DFT results

* O4TaTi (space group Cmmm, No. 65), under biaxial strain of -0.5% in the (100) plane: DFT (LDA) DOS near EF (about ±0.2 eV) 0.602 states/eV per atom, largest on-site spin moment 0.000 Bohr magnetons
* Cu3Pd3Sn2 (space group R3m, No. 160): DFT-PBEsol DOS near EF (about ±0.2 eV) 0.344 states/eV per atom